Simulation summary

r²SCAN+rVV10 gives La4BiO4Br in Cmmm an E_f of -3.2 eV atom⁻¹.

r²SCAN+rVV10 gives bismuth orthoborate (BiBO3) in R3m a net spin moment of 0.0 μ_B/atom.